Simulation summary

Q: What does LC-ωPBE-D3(BJ)/SMD//B3LYP-D4 give for the aqueous cleavage of the Si-Si bond of Si(OSiH3)2(SiH3)-SiH3 (a cluster model of silicon under its native oxide) by HF (associative pathway, 3 additional explicit waters, etchant concentration 1 mol/L) (remark: this method missed its lab check)?
A: The ΔG(separated reactants → reactant complex) at 25 °C is 33.3 kJ mol⁻¹, the Gibbs free energy of the first transition state (Si-F bond formation and 2 H transfers) relative to the separated reactants at 25 °C is 51.5 kJ mol⁻¹, the free energy of the adduct intermediate relative to the isolated reactants at 25 °C is 49.1 kJ mol⁻¹, the Gibbs free energy change from the separate reactants to transition state 2 (Si–Si bond rupture with 2 H transfers) at 25 °C is 91.1 kJ mol⁻¹ and the product-complex free energy at 25 °C, referenced to the free reactants is -91.7 kJ mol⁻¹.

Q: What does r2SCAN+rVV10 give for S on Ge's site in free-standing monolayer GeS (puckered) (remark: the same atoms are lower as another defect; not checked against measurements)?
A: The formation energy when neutral (from α-S and diamond-structure Ge) is 1.57 eV, the formation energy in charge state 0 with the chemical potentials at the Ge-rich limit is 1.90 eV and the formation energy in charge state 0 with the chemical potentials at the S-rich limit is 1.25 eV.

Task: estimate the rev-vdW-DF2 result for the reaction Ru(Me-amd)(CO)2* → Ru(CO)2* + Me-amd* on Ru(0001) (Me-amd: N,N'-dimethylacetamidinate) (remark: this method missed its lab check; DFT didn't follow the whole path).
Answer: barrier height from the adsorbed reactant to the transition state 1.16 eV

Q: What does r2SCAN-D4//PBE0-D3(BJ) give for the gas-phase reaction CdH → Cd + H?
A: The bond strength as the dissociation enthalpy at T = 298 K is 94.8 kJ mol⁻¹.

Task: estimate the LAK on r2SCAN geometries result for a Zn atom (bonded to 4 O; 3.68 Å from the defect) at an O vacancy holding two H (charge 0; as two H on metals; the missing O was bonded to 2 Ga and 2 Zn; nearest metals Ga at 1.9 Å, Zn at 2.3 Å, Zn at 2.7 Å, Zn at 3.0 Å and Ga at 3.0 Å) in amorphous Ga-Zn oxide (Ga:Zn = 1:1) (remark: such values missed their lab check; a learned potential made the glass; the sign means little, as η is near 1).
Answer: C_Q(⁶⁷Zn) 14.8 MHz

Q: What does scalar-relativistic r2SCAN give for an isolated system of one neutral copper atom and one neutral cadmium atom (lowest-energy electronic state found)?
A: The energy of the highest occupied orbital at an internuclear distance of 0.7 Å is -4.38 eV, the energy of the highest occupied orbital at an internuclear distance of 0.8 Å is -5.25 eV, the energy of the highest occupied orbital at an internuclear distance of 0.9 Å is -5.63 eV, the energy of the highest occupied orbital at an internuclear distance of 1 Å is -5.50 eV, the energy of the highest occupied orbital at an internuclear distance of 1.1 Å is -4.35 eV and the energy of the highest occupied orbital at an internuclear distance of 1.2 Å is -3.72 eV.

Task: estimate the r²SCAN result for the N vacancy at the threading edge (a-type) dislocation in GaN (space group P63mc) (Burgers vector 1/3⟨11-20⟩, line along [0001], glide plane (1-100), core structure: 5/7 ring, one defect per 10.4 Å of line) (remark: this method missed its lab check in Si).
Answer: defect–dislocation interaction energy at defect charge q = +1, with attraction counted as positive 2.68 eV

Q: What does r2SCAN+rVV10 give for ZnMe2 adsorbed on bare RuAl(110) (molecular adsorption, coverage 1.00 nm⁻²) (remark: at best metastable, as a reacted form is lower in r2SCAN+rVV10)?
A: The slab deformation energy is 0.15 eV, the adsorbate deformation energy is 0.58 eV, the interaction energy (E_int) of the distorted fragments, adsorbate and surface is -2.53 eV and the nonlocal correlation contribution to the adsorption energy (dispersion) is -0.41 eV.

Task: estimate the HSE06+D3(BJ)//r2SCAN+rVV10 result for a cluster of 4 Ta atoms on α-cristobalite SiO2(101) with 4.9 surface F per nm² (best structure from the search, no reaction with the substrate) (remark: the same calculation in r2SCAN+rVV10 missed its lab check; rests on an intact structure that is metastable against reacting with the surface).
Answer: energy gain per atom on clustering of isolated adatoms (positive if clustering is favorable) 3.89 eV, average binding energy per atom of the supported cluster, free-atom reference (positive = bound) 4.27 eV and fragmentation energy into adsorbed clusters of 2 and 2 atoms 6.10 eV

Q: What does detailed balance with unit sticking on rev-vdW-DF2 give for HCOOH adsorbed on Mo(111) (remark: this method missed its lab check on binding energies)?
A: The base-10 logarithm of the desorption rate constant in s⁻¹ at 200 °C is -1.0, the base-10 logarithm of the desorption rate constant in s⁻¹ at 300 °C is 2.1 and the base-10 logarithm of the desorption rate constant in s⁻¹ at 400 °C is 4.3.

Q: What does rev-vdW-DF2//r2SCAN+rVV10 give for the reaction BH3(g) → BH2* + H* (dissociative adsorption) at neighbouring atoms of two dimers in one row (bare Si and bare Si) on adsorbate-free Si(001)-(2×1) (2.36 nm² slab cell) (remark: not checked against measurements)?
A: The precursor-state adsorption energy before reaction (negative = bound) is -1.95 eV and the reaction energy at the most stable site found, from separated reactants to product is -2.27 eV.

Task: estimate the HSE06 result for O vacancy near the amorphous Al2O3/amorphous In3GaZn2O8 interface (layer: amorphous In3GaZn2O8, distance from interface 1: 2.3 Å, bonded atoms: 2 Ga + 1 Zn) (remark: one site in one model; one charge is only metastable; includes a wider rearrangement of the stack; not converged with the cell's size; a lower structure may be missing; this method missed its lab check; includes rebonding).
Answer: Franck–Condon (vertical) transition level from charge +1 to +2, above Ev of a-In3GaZn2O8 0.77 eV, E_rel (q: +1 → +2, after the vertical transition) 2.81 eV and offset ΔQ of the potential energy minima in the configuration coordinate diagram, +2/+1 25.3 amu^½ Å